Calculated properties

Crystal; Symmetry; Case; Functional; Remark; Result; experiment
ordered Mn₂HgSe₀.₅Te₂.₅; Cm; at the lattice parameters of Cd₄Hg₂SeTe₅; PBEsol; -; "DOS within ~0.4 eV of E_F 0.240 states/eV per atom; spin polarization near the Fermi level -51.70 %; maximum site-projected spin moment 4.368 μB"; -
orthorhombic AgInS₂; -; -; r2SCAN; -; "energy at which optical absorption first reaches 10 per micrometre 2.708 eV; reflectivity at 589 nm 21.36 %; refractive index at 589 nm 2.692; extinction coefficient at 589 nm 0.247; refractive index at 193 nm 2.324; extinction coefficient at 193 nm 1.554"; AgInS2 (chalcopyrite, I-42d): refractive index 2.5
ordered CrGaSe₀.₅S₂.₅; Cm; non-spin-polarized; rev-vdW-DF2; -; energy referenced to the state obtained from a ferromagnetic (FM) initial guess 843.3 meV per Cr atom; -
Al₂GeS; I4̄2d; pressure: 4 GPa; EV93; -; calculated direct gap E_g,dir 1.790 eV; -
Ti2Ta2CoAl7; Imm2; -; r2SCAN; -; total magnetic moment per atom 0.1 μ_B/atom; -
Pb3CdSnTe5; R3m; R3m order with 7% unlike pairs; r2SCAN; -; ΔH_f -0.4 eV per atom; -
SrMgIn₂Ga₂; P3̄m1; -; PBEsol; -; V/N 24 Å³/atom; -
W₂MoCrN₄; P6̄m2; -; r2SCAN; -; V/N 10 Å³/atom; -
MgZn₅Se₂Te₄; P3m1; (0001) plane strained biaxially by +1.2%; HSE06; -; "calculated direct gap E_g,dir 1.695 eV; hole effective mass (harmonic mean over directions) 0.353 m0; strain-induced change in total energy 2.146 meV per atom; mean in-plane stress σ_∥ (positive = tensile) 1.131 GPa"; -
MgZn4Se4Te; R3m; -; HSE06; -; calculated direct gap E_g,dir 1.364 eV; -
ordered Ga₀.₆₂₅Al₀.₃₇₅Sb; R3m; -; PBEsol; doubtful: the gap is so narrow that the bands may be inverted; m_e* 0.03 m0; -
NaBa₂Sr₂B₃N₆; Fmmm; -; SevenNet-l3i5 (machine-learned potential); -; frequency of the lowest Γ-point optical mode (negative values denote imaginary frequencies) 40.97 cm-1; -